ordered W0.6Mo0.4 (No. 69), (010) surface plane, t_film = 6.8 Å / DFT-PBEsol (remark: doubtful: it includes the strain energy of another functional's geometry) / surface energy γ: 3.61 J m⁻²
Zr3HfSe8 (Pmm2), sheet, 1 layer / PBE+D3(BJ) / E_vac − E_VBM: 5.86 eV
CoCu2 (No. 139), (001) surface plane, t_film = 11.0 Å / DFT-PBE / density of states within about 0.2 eV of the Fermi energy: 0.885 states/eV per atom / spin polarisation of the electronic states near the Fermi level: -61.22 % / largest local magnetic moment (spin contribution): 1.635 μB
Ta3VO10 (Amm2), neutral O vacancy (site 5 of 6), 28-atom cell / DFT-PBE / mean outward displacement of first-shell atoms from the defect site: 0.479 Å / largest atomic shift in the host crystal: 0.537 Å
Bi2Te3 (R-3m), sheet, 1 layer / PBE+D3(BJ) / E_vac − E_VBM: 5.37 eV; vs experiment: Bi2Te3 (R-3m): ionisation energy = 5.3 eV (photoemission threshold)
WSiC2 (P3m1) / DFT-PBEsol / density of states within about 0.4 eV of the Fermi energy: 0.349 states/eV per atom
ScRu2 (P63/mmc), Ti substituting for Sc, 25% Ti / DFT-r2SCAN / a-axis lattice constant: 5.075 Å / c-axis length: 8.569 Å / average of the 16 shortest interatomic distances from the doping site: 3.030 Å / per-atom volume change ΔV/V0: -1.672 %
AlN (No. 187) / r2SCAN+rVV10 / G_Hill: 53.94 GPa / VRH Young's modulus: 138.8 GPa / single-crystal elastic constant C11: 438.0 GPa / single-crystal elastic constant C12: 288.0 GPa / single-crystal elastic constant C13: 32.08 GPa / single-crystal elastic constant C33: 36.73 GPa; vs experiment: AlN (P63mc): shear modulus = 137 GPa (ceramic, 298 K, hot-pressed); AlN (phase not stated): Young's modulus = 300 GPa (ceramic, solid-phase sintered)